Computed values

Compound, System, Functional, d(Co–O) at the TS (bond formed) [Å], "R(Co-C) in the transition-state geometry, bond broken [Å]", Lower bound on the TS imaginary frequency [cm-1]
α-cristobalite SiO2(101) with 4.9 single Si-OH groups per nm², "reaction CoCp(CO)2 → Co(C5H5)(CO)* + CO (neutral ligand's displacement), 1.63 nm² slab cell", r2SCAN+rVV10, 2.04, 2.40, 102